triclinic Pt₄S₂Se₃Te₃ (space group P1, #1)
functional: rVV10
near-Fermi-level density of states (DOS, window half-width ≈ 0.4 eV): 0.352 states/eV per atom